DFT results

r²SCAN+rVV10 with HSE06 band edges run on Pm-3m HoMg (110)/Pca21 ZrO2 (210) stack (remark: this method failed a lab check: a barrier's change between two metals on one substrate; 4f levels left out) finished: n-type SBH = 0.86 eV, p-type SBH = 4.64 eV
r²SCAN with HSE06 band edges run on Co2Si on Si(111), with segregated S (remark: this method failed its lab check) finished: n-type SBH = 0.62 eV, p-type SBH = 0.50 eV